Simulation summary

Task: estimate the GW (G0W0@HSE06) result for La₂NbAsO₈ in I4̄m2, #119 (+1% (100) biaxial strain).
Answer: computed smallest direct gap 7.113 eV

Task: estimate the vdW-DF3-opt1 result for ordered Ga₀.₅Al₀.₅Bi in R3m, #160.
Answer: formation energy 0.05 eV per atom